Computed values

derived from first-order quasi-harmonic phonons in HSE06 (with r2SCAN's k-mesh correction) gives aluminum arsenide a mean linear CTE mismatch with 17 × 10⁻⁶/K at 300 K (HSE06) of 12.95 ppm/°C.

derived from first-order quasi-harmonic phonons in HSE06 (with r2SCAN's k-mesh correction) predicts that ordered Mg0.25Zn0.75Te [I-42m] has a mean linear CTE mismatch with 17 × 10⁻⁶/K at 300 K (HSE06) of 8.72 ppm/°C.